Simulation summary

Compound	Space group	System	Theory	D(E) averaged from about 0.4 eV below to about 0.4 eV above E_F [states/eV per atom]
Cr8Rh	I4/mmm	neutral interstitial nitrogen atom, 27-atom cell	MS-PBEl	0.939
SrScP	P4/nmm	S substituting for P, 1 in 8	GGA-PBEsol	0.895